Computed values

At the DFT (PBEsol) level, a two-dimensional crystal of ZnCdBr4 (constrained to the CdZnCl4 lattice) shows an average nearest-neighbor distance ⟨dNN⟩ of 2.611 Å, a distance between the outermost atomic planes of 3.263 Å and a mean bond length between the Br site and its 3 nearest neighbours of 2.650 Å. At the DFT (PBEsol) level, Au2O3 in Fdd2 (+2.4% [001] uniaxial strain, lateral dimensions fixed) shows an average nearest-neighbor distance ⟨dNN⟩ of 1.981 Å, a shortest center-to-vertex distance in the Au coordination polyhedron of 1.961 Å and a longest Au bond length in the first coordination shell of 2.072 Å. According to DFT (r2SCAN), Cd5S2SeTe2 in R3m (-2.25% [0001] uniaxial strain, lateral dimensions fixed) has an average nearest-neighbor distance ⟨dNN⟩ of 2.606 Å, a shortest center-to-vertex distance in the Cd coordination polyhedron of 2.517 Å and a longest Cd bond length in the first coordination shell of 2.806 Å. At the DFT (PBEsol) level, a two-dimensional crystal of LuYCl6 (+0.75% in-plane biaxial strain) shows an average nearest-neighbor distance ⟨dNN⟩ of 2.585 Å, a distance between the outermost atomic planes of 2.944 Å, a shortest center-to-vertex distance in the Cl coordination polyhedron of 2.579 Å and a longest Cl bond length in the first coordination shell of 2.630 Å. At the PBE+D3(BJ) level, 1T-PtSe2 in P-3m1 (+2% biaxial strain in the (0001) plane, other dimensions held) shows an average nearest-neighbor distance ⟨dNN⟩ of 2.548 Å, a shortest center-to-vertex distance in the Pt coordination polyhedron of 2.548 Å and a longest Pt bond length in the first coordination shell of 2.548 Å. According to PBE+D3(BJ), Mo2PSe2 in R-3m (constrained to the Mo2PTe2 lattice) has an average nearest-neighbor distance ⟨dNN⟩ of 2.519 Å and a mean bond length between the Se site and its 3 nearest neighbours of 2.684 Å. According to DFT (PBE), a sheet of CoNiBr4 (+1.5% biaxial strain in its plane) has an average nearest-neighbor distance ⟨dNN⟩ of 2.578 Å, a distance between the outermost atomic planes of 2.792 Å, a shortest center-to-vertex distance in the Co coordination polyhedron of 2.600 Å and a longest Co bond length in the first coordination shell of 2.612 Å. According to DFT (PBE), SnPbSr2O6 in Fm-3m (constrained to the Sr2RuSnO6 lattice) has an average nearest-neighbor distance ⟨dNN⟩ of 2.167 Å and a mean bond length between the Pb site and its 6 nearest neighbours of 2.062 Å. According to DFT (PBEsol), SnAuMg in F-43m (constrained to the MgCuSn lattice) has an average nearest-neighbor distance ⟨dNN⟩ of 2.664 Å and a mean bond length between the Au site and its 8 nearest neighbours of 2.664 Å. According to DFT (PBEsol), a two-dimensional crystal of VMn2SbTe5 (+1% in-plane biaxial strain) has an average nearest-neighbor distance ⟨dNN⟩ of 2.820 Å, a distance between the outermost atomic planes of 13.31 Å, a shortest center-to-vertex distance in the Sb coordination polyhedron of 2.938 Å and a longest Sb bond length in the first coordination shell of 3.158 Å. At the DFT (PBEsol) level, GaAlSc4N6 in C2/m (+2.4% (001) biaxial strain, out-of-plane dimension fixed) shows an average nearest-neighbor distance ⟨dNN⟩ of 2.167 Å, a shortest center-to-vertex distance in the N coordination polyhedron of 2.145 Å and a longest N bond length in the first coordination shell of 2.356 Å. At the DFT (PBEsol) level, YbTiWO6 in P4mm (on the lattice of YbSnWO6) shows an average nearest-neighbor distance ⟨dNN⟩ of 1.944 Å and a mean bond length between the Ti site and its 5 nearest neighbours of 1.950 Å.